r²SCAN+rVV10 gives P63/mmc WSe2(0001) on Fm-3m RbI(100) a work of separation of 0.226 J/m², a shortest distance across of 3.68 Å and an interface dipole of 0.115 eV.
r²SCAN+rVV10 predicts that Cu(110)/ZnSnF₆(011̄2), lattice match 2 (remark: this method failed a lab check: work of separation) has a work of separation of 0.502 J/m².
r²SCAN+rVV10 gives LiCl(100)/RuS₂(100) a work of separation of 0.334 J/m², a shortest distance across of 2.56 Å and an interface dipole of -0.843 eV.
r²SCAN+rVV10 predicts that BaSnO₃(100)/Cu₃NbSe₄(100) has a work of separation of 0.743 J/m², a shortest distance across of 1.84 Å and an interface dipole of -2.14 eV.